Calculated properties

[TPSSh] MgAg2TiSe4 (magnesium silver titanium selenide) (space group I-4): calculated minimum direct band gap = 2.149 eV